With MACE-MPA-0 (machine-learned potential), we obtain for ordered Mg0.5Zn0.5O [Pm, No. 6] (+2.25% [001]/[010] shear strain) an elastic strain energy of 0.758 meV per atom and a stress in shear of 0.876 GPa.
With PBE+D3, we obtain for C1 Ge2 O2 [I-4m2, No. 119] a Hill shear modulus of 48.53 GPa, a VRH Young's modulus of 115.5 GPa, a C11 of 310.6 GPa, a C12 of -0.82 GPa and a C13 of 27.45 GPa.
With vdW-DF-C09, we obtain for LaYSc2O6 [R32] an electron band mass of 0.85 m₀.
Calculations on Cl4 Ge1 Sr1 [P4/nmm, No. 129] with rev-vdW-DF2 yield a mh* (harmonic average over directions) of 1.415 m₀.